| compound | space group | system | theory | remark | result |
|---|---|---|---|---|---|
| As3Ga7P2Sb2 | P1 | neutral As vacancy (site 3 of 3), calculated in a cell of 28 atoms | r2SCAN+rVV10 | doubtful | net spin moment of the cell 0.333 μB; largest spin moment on one atom 0.084 μB |
| LiNbO3-type GeO3Zn | R3c | B atom occupying a Ge lattice site, substitution level 1/8 | r2SCAN+D3(BJ)-ATM | - | net spin moment of the cell 1 μB; largest spin moment on one atom 0.139 μB |
| Al5As5InSb | Cm | neutral Al vacancy (site 4 of 5), calculated in a cell of 36 atoms | LDA | doubtful | net spin moment of the cell 0.009 μB; largest spin moment on one atom 0.001 μB |
| Ag2Rb2Se2Te2Zr | C2 | neutral Te-on-Ag antisite defect (site 2 of 2), calculated in a cell of 36 atoms | LDA | doubtful: the moment doesn't fit the electron count, so bands are partly filled on this k-mesh | net spin moment of the cell 0.524 μB; largest spin moment on one atom 0.136 μB |
| ClLaNb2O7Rb2 | P4/mmm | N atom occupying an O lattice site (6-fold site), N doping level: 14.3% | LAK | - | net spin moment of the cell 1 μB |
| Cd4Se7TeZn4 | P3m1 | Sb atom occupying a Se lattice site (site 7 of 7), Sb doping level: 4.76% | HSE12 | doubtful | net spin moment of the cell 0.990 μB |
| Cd3ZnTe4 | Pm | neutral Cd vacancy (site 1 of 3), 32-atom cell | r2SCAN | doubtful: the moment doesn't fit the electron count, so bands are partly filled on this k-mesh | net spin moment of the cell 0.912 μB; largest spin moment on one atom 0.145 μB |
| In2N3Sc | P-3m1 | Mg atom occupying a Sc lattice site, substitution level 1/4 | mBEEF | doubtful | net spin moment of the cell 0.250 μB; largest spin moment on one atom 0.036 μB |
| In2PbTe4Th | P2/m | I atom occupying a Te lattice site (next to 3 In, 2 Pb and 1 Th), substitution level 1/16 | PBEsol | doubtful | net spin moment of the cell 0.164 μB; largest spin moment on one atom 0.018 μB |
| tetragonal PtS | - | Si atom occupying a S lattice site, substitution level 1/16 | optB86b-vdW | doubtful: the moment doesn't fit the electron count, so bands are partly filled on this k-mesh | net spin moment of the cell 0.716 μB; largest spin moment on one atom 0.052 μB |
| MgO4Se | Pnma | H atom occupying an O lattice site (site 3 of 3), substitution level 1/32 | LDA | - | net spin moment of the cell 1 μB; largest spin moment on one atom 0.315 μB |
| O3SrTe | P21/c | P atom occupying an O lattice site (site 3 of 3), substitution level 1/24 | r2SCAN+rVV10 | - | net spin moment of the cell 1 μB; largest spin moment on one atom 0.356 μB |
| CsRbCd2Sb2 | P-3m1 | Ge substituting for Sb, 1 in 8 | r2SCAN | doubtful: the moment doesn't fit the electron count, so bands are partly filled on this k-mesh | net spin moment of the cell 0.556 μB; largest spin moment on one atom 0.186 μB |
| Cu2SiS3 | Cmc21 | Ni substituting for Cu, 1 in 12 | PBEsol | - | net spin moment of the cell 1 μB; largest spin moment on one atom 0.564 μB |
| Y3TaO7 | Cmcm | Hf substituting for Y (8-fold site), 1 in 12 | MS1 | - | net spin moment of the cell 1 μB; largest spin moment on one atom 0.528 μB |
| Ag3CsF6 | P1 | Cd atom occupying an Ag lattice site (site 1 of 3), substitution level 1/9 | r2SCAN | doubtful | net spin moment of the cell 1 μB; largest spin moment on one atom 0.449 μB |